Calculated properties

When [Hf(C2H2O3)(H2O)6]²⁺(aq) (dodecahedral, singlet, ligand bound by 1 alcohol O and 1 carboxyl O; ligand, in any protonation state: glycolate) is calculated with B3LYP-D4/C-PCM with no outer waters, the highest vibrational wavenumber in the harmonic approximation is 3820 1/cm.